Computed values

## gas-phase dissociative electron attachment e⁻ + Hf(CH2tBu)Cl3 → Hf(CH2tBu)Cl2 + Cl⁻
ωB97M-V//ωB97X-D3(BJ) results
remark: not checked against measurements
thermochemical threshold energy at 0 K: 1.82 eV

## unimolecular decomposition of SiFBrI₂(g) to SiFBrI(g) and I(g)
ωB97M-V//ωB97X-D3(BJ) results
remark: not checked against measurements
bond dissociation energy at 0 K: 3.02 eV

## amorphous InGaZnO4, O atom (bonded to 2 In and 1 Ga; 3.09 Å from the defect) at an O vacancy holding one H (charge -1; as H on metal; the missing O was bonded to 1 In, 1 Ga and 1 Zn; nearest metals In at 1.6 Å, Ga at 1.7 Å, Zn at 2.5 Å, Zn at 2.7 Å and Ga at 3.7 Å)
LAK on r2SCAN geometries results
remark: such values missed their lab check; a learned potential made the glass; metals trap two of the electrons, and in HSE06 such forms are almost never as stable as charge +1
quadrupole coupling C_Q of ¹⁷O: 4.52 MHz

## SiO₂(101) surface (α-cristobalite) bearing 4.9 OH/nm² as single silanols, reaction O-Ru(C5H5)* + N2H4 → O-Ru(NHNH2)* + CpH (co-reactant's ligand exchange; following O-H* + RuCp2 → O-Ru(C5H5)* + CpH; the grafted Ru is bonded to one O and one OH of the surface), surface supercell of 1.63 nm²
RPBE//r2SCAN+rVV10 results
remark: r2SCAN+rVV10 missed its lab check on barriers; a spin crossing wasn't calculated
activation barrier (from the adsorbed state): 1.16 eV
transition-state energy (relative to the separated reactants): 0.21 eV
reverse barrier (from an intermediate): 0.63 eV
overall barrier (largest rise from any state to a later one, desorption included): 3.01 eV